At the DFT-HSE06 level, RbMgCuTe₂ [I4̄m2] (+1% uniaxial deformation along [110]) shows a mean electron mass of 0.19 electron masses.

According to vdW-DF-cx, Nb₂Zr₂CN₃ [R3̄m] has a calculated band gap of 0.0 eV.

According to DFT-HSE06, MgPbSnTe₃ [P3m1] (+1.5% uniaxial deformation along [0001]) has a volume of 31 Å³ per atom.

According to HSE06+BSE, Rb₄O₈ICl₃ [Imm2] (+2% uniaxial deformation along [010]) has a binding energy of the lowest direct exciton of 2.122 eV.